Calculated properties

| compound | symmetry | case | theory | remark | electronic density of states near the Fermi level (within about 0.2 eV) [states/eV per atom] |
|---|---|---|---|---|---|
| ScHf2N3 | P-3m1 | - | r²SCAN+SOC | - | 0.248 |
| Ca2Zn3(100) surface | P4/mbm | 10.6 Å slab | r²SCAN | doubtful | 0.608 |